DFT results

KCoP3O9 (P-6c2) by r²SCAN+U -> energy above hull 11 meV/atom, density 2.96 g/cm³
SiO2 (P21/c) by DFT (r2SCAN) -> hole mass (at 7° from the normal to the ab plane) 8.4 m_e, hole mass (along b) 14 m_e, hole mass (at 7° from a) 35 m_e
Ca5Mg (P4/mmm) by DFT (r2SCAN) (remark: metallic, and in good metals electrons carry most of the heat) -> electronic thermal conductivity by Wiedemann Franz at 300 K 60 W/(m K), bulk over shear modulus 1.94, longitudinal sound speed 4.61 km/s, transverse sound speed 2.55 km/s, mean sound speed 2.84 km/s, Debye temperature 248 K, minimum lattice thermal conductivity 0.47 W/(m K)
Sc4AsSe2S (P2/m) by DFT (r2SCAN) -> width of hyperbolic range 0.00 eV, mean interband ε2 from 800 to 2500 nm 12
AcRhPO (P4/nmm) by DFT (r2SCAN) -> field gradient Vzz (Ac) 2.95 ×10²¹ V/m², field gradient's asymmetry (Ac) 0.00, field gradient Vzz (P) -2.37 ×10²¹ V/m², field gradient's asymmetry (P) 0.00, field gradient Vzz (O) 1.25 ×10²¹ V/m², field gradient's asymmetry (O) 0.00
Na2CaCeTe4 (P2/m) by hybrid DFT (HSE06) -> calculated band gap 1.18 eV
Sr2MgAl3 (R-3m) by DFT (r2SCAN) -> quadrupole coupling size (Mg) 0.867 MHz, highest NQR line (Mg) 0.260 MHz, field gradient Vzz (Al) 1.28 ×10²¹ V/m², field gradient's asymmetry (Al) 0.46, quadrupole coupling size (Al) 4.53 MHz, highest NQR line (Al) 1.31 MHz
GaTeS3 (P21/c) by r²SCAN+rVV10 -> mean Bader basin volume (Ga) 11.9 Å³, mean Bader basin volume (Te) 27.0 Å³, mean Bader basin volume (S) 28.9 Å³
MgZr4Ag (P4/mmm) by DFT (r2SCAN) -> permittivity at 633 nm (ε1) -4.9, permittivity at 633 nm (ε2) 22
Sr3CaPo4 (Cmmm) by r²SCAN+rVV10 -> field gradient Vzz (Ca) 0.076 ×10²¹ V/m², field gradient's asymmetry (Ca) 0.64, quadrupole coupling size (Ca) 0.075 MHz, highest NQR line (Ca) 0.015 MHz
Rb6BaBr8 (Fm-3m) by r²SCAN+rVV10 -> volume 43.0 Å³/atom
Rb3SrZn2F9 (P-3m1) by DFT (r2SCAN) -> formation energy -3.09 eV/atom